Calculated properties

r²SCAN run on SrZr2F10 in C2/c finished: first-order pressure coefficient of the electronic gap = 62.1 meV/GPa, calculated derivative of the band gap with respect to ln V = -2.58 eV, calculated volume deformation potential of the minimum direct band gap = -2.62 eV, B = 41.6 GPa
r²SCAN+rVV10 run on BaSrAuSb in F-43m finished: first-order pressure coefficient of the electronic gap = -23.8 meV/GPa, calculated derivative of the band gap with respect to ln V = 0.94 eV, calculated volume deformation potential of the minimum direct band gap = 0.77 eV, B = 39.5 GPa
r²SCAN run on Mg2RuH6 in Fm-3m finished: first-order pressure coefficient of the electronic gap = 15.2 meV/GPa, calculated derivative of the band gap with respect to ln V = -1.23 eV, calculated volume deformation potential of the minimum direct band gap = -1.23 eV, B = 81.4 GPa
r²SCAN run on SrCaLaBiO6 in P-4n2 finished: first-order pressure coefficient of the electronic gap = 61.9 meV/GPa, calculated derivative of the band gap with respect to ln V = -7.29 eV, calculated volume deformation potential of the minimum direct band gap = -7.37 eV, B = 118 GPa